1. MoO(CH3)F3/Mo(110): rev-vdW-DF2 (remark: some starts fell apart, so it may be short-lived) shortest bond from adsorbate Mo to surface Mo 2.59 Å, shortest bond from adsorbate C to surface Mo 2.49 Å, shortest bond from adsorbate H to surface Mo 2.05 Å, shortest bond from adsorbate F to surface Mo 2.09 Å, shortest bond from adsorbate O to surface Mo 2.06 Å, Mo-C bond length within the adsorbate 2.17 Å
2. aqueous conversion of [Cu(C6H5O7)(H2O)]²⁻ (roughly tetrahedral, singlet, ligand bound by 1 alcohol OH and 2 carboxyl O, protonated at coordinated alcohol O) to [Cu(C6H5O7)(H2O)2]²⁻ (tetrahedral, singlet, ligand bound by 1 alcohol OH and 1 carboxyl O, protonated at coordinated alcohol O), balanced by liquid water; ligand, in any protonation state: citrate: LC-ωPBE-D3(BJ)/SMD//B3LYP-D4 with no outer waters (remark: not checked against measurements) standard Gibbs energy change at 25 °C 12.5 kJ/mol
3. gaseous Ir(EtCp)(cod), cod: 1,5-cyclooctadiene: ωB97X-D3(BJ) dipole moment 1.19 D
4. a-InGaZnO (In:Ga:Zn = 2:2:1), Ga atom (bonded to 4 O; 2.89 Å from the defect) at interstitial H (charge +1; as a hydroxyl; nearest metals Zn at 2.4 Å, In at 2.6 Å, In at 2.7 Å, Zn at 2.8 Å and Ga at 2.9 Å): r2SCAN meta-GGA (remark: not checked against measurements; a learned potential made the glass; without the cell's charged background, about 0.2 eV higher per unit of positive charge; with the core hole its sign may differ) initial-state Ga 1s binding-energy shift (relative to its element's mean in the defect-free film) 0.24 eV, initial-state Ga 1s binding-energy shift (relative to the same atom without the defect) -0.17 eV
5. F-terminated Si(100)-(2×1), one F per dimer atom, etch step F2(g) → F (on a further Si and a further Si) + F (on a further Si), with the surface's Si-Si parted (the first reaction of F2 near the Si-Si back bond of (*Si)SiF3; once the site has reacted with 2 F2; Ge in place of one of the site's Si neighbours), 1.18 nm² surface cell: rev-vdW-DF2//r2SCAN+rVV10 (remark: r2SCAN+rVV10 missed its lab check on barriers; a ligand bridges two atoms, which the equation doesn't show; another bond may react more easily; the saddle may be that of another motion) reverse barrier 5.52 eV
6. wurtzite GaN (P63mc), P on N's site next to interstitial Ga, charge +1: r2SCAN meta-GGA Bader charge of Ga (one atom 3.0 Å from the defect's centre) 1.33 e, Bader charge of Ga (one atom 3.1 Å from the defect's centre) 1.59 e, Bader charge of Ga (one atom 3.2 Å from the defect's centre) 1.57 e, Bader charge of N (one atom 3.2 Å from the defect's centre) -1.59 e, Bader charge of Ga (one atom 3.4 Å from the defect's centre) 1.47 e, Bader charge of N (one atom 3.7 Å from the defect's centre) -1.60 e
7. fluorinated α-Al2O3(0001), with 15.3 F per nm², ligand transfer F* + SiHCl(CH3)2 → H* + SiFCl(CH3)2, which hands H to a top Al atom (originally bonded to 3 O and 3 F), 1.37 nm² cell: RPBE//r2SCAN+rVV10 (remark: not checked against measurements) adsorption energy before reaction (negative if bound) 0.17 eV, reaction energy (from the separated reactants to the separated products) 0.46 eV, reaction energy (from the separated reactants to the adsorbed products, before desorption) 0.61 eV, desorption energy of the gaseous product -0.15 eV
8. the gas-phase dissociative electron attachment e⁻ + TeF4 → TeF3⁻ + F: r2SCAN-D4//ωB97X-D3(BJ) (remark: not checked against measurements) thermochemical threshold energy at 0 K 1.56 eV